Simulation summary

Task: estimate the PBEsol+DMFT result for Na2MnF6 in C2/m (on the lattice of Ag2MnF6).
Answer: highest long-lived on-site d-electron moment in the paramagnetic (PM) phase 2.962 μB and max. instantaneous d moment 3.112 μB

Q: What does PBEsol+DMFT give for monoclinic SnCo in C2/m, monoclinic?
A: The highest long-lived on-site d-electron moment in the paramagnetic (PM) phase is 0.258 μB, the max. instantaneous d moment is 1.396 μB and the mass enhancement m*/m is 1.503.

Task: estimate the PBEsol+DMFT result for monoclinic VTi2S3Se3 in Cm, monoclinic (on the lattice of Mo2VS3Se3).
Answer: highest long-lived on-site d-electron moment in the paramagnetic (PM) phase 0.595 μB, max. instantaneous d moment 1.834 μB and mass enhancement m*/m 1.418

Q: What does PBEsol+DMFT give for tetragonal Sn2Co4CuMn in P4/mmm, tetragonal?
A: The highest long-lived on-site d-electron moment in the paramagnetic (PM) phase is 3.295 μB and the max. instantaneous d moment is 3.496 μB.